low-density amorphous InGaZnO4 (4.75 g/cm³), O atom (bonded to 3 In at 2.07 to 2.08 Å), melt-quench model no. 5, without defects / LAK on r2SCAN geometries (remark: such values missed their lab check; a learned potential made the glass) / ¹⁷O quadrupole coupling C_Q (eQV_zz/h): 3.19 MHz
a-InGaZnO (In:Ga:Zn = 2:1:1), O atom (bonded to 2 In and 1 Ga; 2.93 Å from the defect) at an O vacancy (charge 0; the missing O was bonded to 1 In, 1 Ga and 1 Zn; nearest metals Ga at 1.5 Å, In at 1.9 Å, Zn at 2.5 Å, Ga at 3.4 Å and Zn at 3.5 Å) / DFT-r2SCAN (remark: such values missed their lab check; a learned potential made the glass) / ¹⁷O quadrupole coupling C_Q (eQV_zz/h): 4.91 MHz / asymmetry parameter of the nuclear quadrupole interaction: 0.49
a-InGaZnO (In:Ga:Zn = 10:1:1), O atom (bonded to 3 In at 2.09 to 2.21 Å), melt-quench model no. 1, without defects / r2SCAN with semicore states (remark: such values missed their lab check; a learned potential made the glass) / ¹⁷O quadrupole coupling C_Q (eQV_zz/h): 4.20 MHz
amorphous In-Ga-Zn oxide (In:Ga:Zn = 1:3:6), O atom (bonded to 1 Ga and 2 Zn; to 1 Ga and 3 Zn without the defect; 3.47 Å from the defect) at interstitial H (charge -1; as H on metal; nearest metals Zn at 1.6 Å, Zn at 1.7 Å, Zn at 2.7 Å, Zn at 3.0 Å and Zn at 3.0 Å) / DFT-r2SCAN (remark: such values missed their lab check; a learned potential made the glass; usually not the lowest form at this charge; the sign means little, as η is near 1) / ¹⁷O quadrupole coupling C_Q (eQV_zz/h): 3.90 MHz / asymmetry parameter of the nuclear quadrupole interaction: 0.94
a-InGaZnO (In:Ga:Zn = 1:1:2), O atom (bonded to 1 In, 1 Ga and 1 Zn at 1.82 to 2.11 Å), melt-quench model no. 4, without defects / r2SCAN with semicore states (remark: such values missed their lab check; a learned potential made the glass) / ¹⁷O quadrupole coupling C_Q (eQV_zz/h): 5.04 MHz
a-InGaZnO (In:Ga:Zn = 3:1:1), O atom (bonded to 3 In; 2.27 Å from the defect) at an O vacancy (charge +2; the missing O was bonded to 2 In, 1 Ga and 1 Zn; nearest metals Zn at 2.1 Å, In at 2.4 Å, Ga at 2.5 Å, In at 2.7 Å and Zn at 3.3 Å) / HSE06 on r2SCAN geometries (remark: such values missed their lab check; a learned potential made the glass; includes a lasting rearrangement of the glass) / ¹⁷O quadrupole coupling C_Q (eQV_zz/h): -4.81 MHz
amorphous In-Zn-O with In:Zn = 1:1, O atom (bonded to 4 Zn at 1.94 to 1.97 Å), melt-quench model no. 1, without defects / DFT-r2SCAN (remark: such values missed their lab check; a learned potential made the glass) / ¹⁷O quadrupole coupling C_Q (eQV_zz/h): 1.97 MHz / asymmetry parameter of the nuclear quadrupole interaction: 0.68
amorphous In-Ga-O with In:Ga = 3:1, O atom (bonded to 2 In and 1 Ga; 3.76 Å from the defect) at an O vacancy (charge +2; the missing O was bonded to 3 In; nearest metals In at 2.3 Å, In at 2.5 Å, In at 2.6 Å, In at 2.6 Å and Ga at 3.5 Å) / HSE06 on r2SCAN geometries (remark: such values missed their lab check; a learned potential made the glass) / ¹⁷O quadrupole coupling C_Q (eQV_zz/h): -3.83 MHz